formula, system, theory, remark, result
elementary step cyclo-C5* → CCCCC* on the Ru(0001) surface, ring-C5: a ring of bare carbon atoms, harmonic transition-state theory on rev-vdW-DF2, this method missed its lab check on barriers, log₁₀ of the forward rate constant kf (s⁻¹) at 200 °C 9.6; log₁₀ of the forward rate constant kf (s⁻¹) at 300 °C 10.3; log₁₀ of the forward rate constant kf (s⁻¹) at 400 °C 10.7; log10 of the reverse rate constant in s⁻¹ at 300 °C -4.0
Mo(CO)3(ads) → Mo(CO)2(ads) + CO(ads) on Mo(111), -, harmonic transition-state theory on rev-vdW-DF2, this method missed its lab check on barriers, "log₁₀ of the forward rate constant kf (s⁻¹) at 200 °C 9.7; log₁₀ of the forward rate constant kf (s⁻¹) at 300 °C 9.8; log₁₀ of the forward rate constant kf (s⁻¹) at 400 °C 10.0; 300 °C reverse rate constant per site at unit coverages, log10(k/s⁻¹) 10.5"
Rh(PF3)2(ads) → Rh(PF3)(ads) + PF3(ads) on Rh(111), -, harmonic transition-state theory on r2SCAN+rVV10//rev-vdW-DF2, the same calculation in rev-vdW-DF2 missed its lab check on barriers; an earlier saddle may be higher; the slab's lower magnetic state isn't used, "log₁₀ of the forward rate constant kf (s⁻¹) at 200 °C 12.6; log₁₀ of the forward rate constant kf (s⁻¹) at 300 °C 12.6; log₁₀ of the forward rate constant kf (s⁻¹) at 400 °C 12.6; 300 °C reverse rate constant per site at unit coverages, log10(k/s⁻¹) 11.4"
the reaction BC* → B* + C* on Ir(111), -, harmonic transition-state theory on optB88-vdW//rev-vdW-DF2, the same calculation in rev-vdW-DF2 missed its lab check on barriers, "log₁₀ of the forward rate constant kf (s⁻¹) at 200 °C 3.0; log₁₀ of the forward rate constant kf (s⁻¹) at 300 °C 4.8; log₁₀ of the forward rate constant kf (s⁻¹) at 400 °C 6.0; 300 °C reverse rate constant per site at unit coverages, log10(k/s⁻¹) 1.8"